| crystal | symmetry | case | method | remark | E$_{vac}$ − E$_{VBM}$ [eV] |
|---|---|---|---|---|---|
| InSbSe | - | substitutional lead impurity at the antimony site (site 2 of 2) in a sheet, substitution level 1/12 | r²SCAN+rVV10 | doubtful | 5.17 |
| HgSbTeI | Cm | (0 1 0) slab, d$_{slab}$ = 4.2 Å | TASK | - | 5.27 |
| BaIrPtO6 | P312 | (11-20) surface, 7.9 Å film | PBEsol | - | 5.69 |
| TiGeTe$_{4}$ | Cmc2$_{1}$ | 2D sheet, 2L | LDA | - | 4.80 |